Computed values

| formula | space group | theory | remark | calculated electronic band gap [eV] | observed |
|---|---|---|---|---|---|
| Ba2AuGa7 | P-4m2 | r2SCAN meta-GGA | - | 0.00 | - |
| YPdP | Pnma | HSE06 hybrid DFT | - | 0.00 | - |
| K4NiF6 | R-3c | HSE06 hybrid DFT | - | 6.51 | - |
| CsK2Au3 | P4/mmm | HSE06 hybrid DFT | - | 0.00 | - |
| C5H8Cl3MnNO | P2_1/c | HSE06 hybrid DFT | - | 3.21 | - |
| CeCd | P4/mmm | r2SCAN meta-GGA | - | 0.00 | - |
| CsTl2PbCl5 | Immm | HSE06 hybrid DFT | - | 3.48 | - |
| NiPd6Zn2 | Fmmm | r2SCAN meta-GGA | - | 0.00 | - |
| Ti6PdAu | Pm-3 | r2SCAN meta-GGA | - | 0.00 | - |
| Cu2ZnF6 | Pnnm | HSE06 hybrid DFT | - | 4.81 | - |
| CuTa2O6 | C2/m | HSE06 hybrid DFT | - | 3.72 | CuTa2O6 (phase not stated): band gap 2.4 eV (approximate) |
| Li2CeSnCl8 | P-1 | r2SCAN+rVV10 | - | 0.49 | - |
| V2O3F | Amm2 | HSE06 hybrid DFT | - | 1.93 | - |
| BaCuO2 | R-3m | r2SCAN meta-GGA | - | 0.00 | - |
| SrCaFe2O5 | Pna2_1 | HSE06 hybrid DFT | - | 3.26 | - |
| Y4RuCu2In | R-3m | r2SCAN meta-GGA | - | 0.00 | - |
| Ba2GdPuO6 | Fm-3m | r2SCAN+U | - | 2.03 | - |
| CaCeNb2O8 | I-4 | HSE06 hybrid DFT | - | 3.22 | - |
| AgZr6N4 | Cmcm | HSE06 hybrid DFT | - | 0.00 | - |
| CaCuW2O8 | P-1 | HSE06 hybrid DFT | - | 3.61 | - |
| SmAuGe | P6_3mc | HSE06 hybrid DFT | 4f levels left out | 0.00 | - |
| Co5MnO12 | C2/m | HSE06 hybrid DFT | - | 2.16 | - |
| RbPtBi | C2/m | HSE06 hybrid DFT | - | 0.00 | - |
| CaGa2Sb2O7 | R32 | r2SCAN meta-GGA | - | 3.56 | - |